Simulation summary

Crystal	Space group	Case	Functional	Lattice constant a [Å]	Lattice constant b [Å]	Lattice constant c [Å]	Density [g/cm³]	Mean distance to the nearest neighbour [Å]	Longest distance from O to its first shell of neighbours [Å]
SrLaO4 (strontium lanthanum oxide)	Cm	+1.5% biaxial strain in the (100) plane	r²SCAN	6.890	4.155	6.913	4.915	2.020	2.618